intermetallic CoPd2Cu [R-3m] | r2SCAN | magnitude of C_Q(Pd) 82.8 MHz | frequency of the uppermost Pd NQR line 24.8 MHz | EFG tensor eigenvalue V_zz for Cu -1.38 ×10²¹ V/m² | EFG asymmetry parameter η at the Cu site 0.00 | magnitude of C_Q(Cu) 7.34 MHz | frequency of the uppermost Cu NQR line 3.67 MHz
Rb2CuCl5 [I4mm] | r2SCAN+rVV10 | magnitude of C_Q(Cu) 89.2 MHz | frequency of the uppermost Cu NQR line 44.6 MHz
PdAuGa4 [P4/mmm] | r2SCAN | magnitude of C_Q(Ga) 8.82 MHz | frequency of the uppermost Ga NQR line 5.04 MHz
intermetallic Ca8Mg2Al [Imm2] | r2SCAN | magnitude of C_Q(Al) 4.78 MHz | frequency of the uppermost Al NQR line 1.43 MHz
RbBaPaSe4 (rubidium barium protactinium selenide) [I4mm] | r2SCAN+rVV10 | magnitude of C_Q(Ba) 31.5 MHz | frequency of the uppermost Ba NQR line 15.8 MHz | EFG tensor eigenvalue V_zz for Pa -17.1 ×10²¹ V/m² | EFG asymmetry parameter η at the Pa site 0.00
CaPt12B6 [R-3m] | r2SCAN | magnitude of C_Q(B) 1.74 MHz | frequency of the uppermost B NQR line 0.868 MHz
CsCaTmBr6 (cesium calcium thulium bromide) [P312] | r2SCAN+rVV10 | magnitude of C_Q(Ca) 0.145 MHz | frequency of the uppermost Ca NQR line 0.031 MHz | EFG tensor eigenvalue V_zz for Br -7.34 ×10²¹ V/m² | EFG asymmetry parameter η at the Br site 0.99 | magnitude of C_Q(Br) 54.8 MHz | frequency of the uppermost Br NQR line 31.6 MHz
intermetallic ScTaRu [I4/mmm] | r2SCAN | magnitude of C_Q(Ta) 353 MHz | frequency of the uppermost Ta NQR line 75.7 MHz | EFG tensor eigenvalue V_zz for Ru -0.93 ×10²¹ V/m² | EFG asymmetry parameter η at the Ru site 0.00 | magnitude of C_Q(Ru) 10.4 MHz | frequency of the uppermost Ru NQR line 3.12 MHz
intermetallic HfNi2Zn [P63/mmc] | r2SCAN | magnitude of C_Q(Ni) 17.1 MHz | frequency of the uppermost Ni NQR line 8.56 MHz | EFG tensor eigenvalue V_zz for Zn 7.16 ×10²¹ V/m² | EFG asymmetry parameter η at the Zn site 0.00 | magnitude of C_Q(Zn) 21.1 MHz | frequency of the uppermost Zn NQR line 6.34 MHz
Ba4P2Sb [I-42d] | r2SCAN+rVV10 | magnitude of C_Q(Sb) 16.1 MHz | frequency of the uppermost Sb NQR line 4.82 MHz | EFG tensor eigenvalue V_zz for P -1.73 ×10²¹ V/m² | EFG asymmetry parameter η at the P site 0.07
intermetallic TaPd4Au4 [I4/mmm] | r2SCAN | magnitude of C_Q(Pd) 113 MHz | frequency of the uppermost Pd NQR line 33.0 MHz
C14H14ClN [P-1] | r2SCAN+rVV10 | magnitude of C_Q(Cl) 68.2 MHz | frequency of the uppermost Cl NQR line 34.3 MHz
Ti2AuB2 (titanium gold boride) [Cmmm] | r2SCAN | magnitude of C_Q(B) 0.597 MHz | frequency of the uppermost B NQR line 0.305 MHz
C6H8ClNO2 [P21/c] | r2SCAN+rVV10 | magnitude of C_Q(Cl) 5.47 MHz | frequency of the uppermost Cl NQR line 2.82 MHz
BaAu2AlSe4 [I222] | r2SCAN+rVV10 | magnitude of C_Q(Al) 0.966 MHz | frequency of the uppermost Al NQR line 0.265 MHz | EFG tensor eigenvalue V_zz for Se -25.4 ×10²¹ V/m² | EFG asymmetry parameter η at the Se site 0.96
intermetallic Mg3NiAg2In3 [P-62m] | r2SCAN | magnitude of C_Q(In) 102 MHz | frequency of the uppermost In NQR line 16.5 MHz